Computed values

With rev-vdW-DF2, we obtain for Zr in place of one Al atom 2.1 Å below the Al/Ru-terminated RuAl(110) surface a height of Zr above the clean surface's top atoms of -2.04 Å, a displacement of Zr from the lattice site of 0.08 Å, a distance from Zr to the nearest Ru of 2.66 Å, a distance from Zr to the nearest Al of 2.98 Å, a Bader charge of Zr of 1.43 e and a largest displacement of a host atom of 0.17 Å.

With rev-vdW-DF2, we obtain for Zr_Mo defect 2.4 Å beneath the Si-terminated hexagonal MoSi2(10-11) surface a height of Zr above the clean surface's top atoms of -2.08 Å, a displacement of Zr from the lattice site of 0.30 Å, a distance from Zr to the nearest Si of 2.65 Å, a distance from Zr to the nearest Mo of 3.00 Å, a Bader charge of Zr of 1.23 e and a largest displacement of a host atom of 0.93 Å.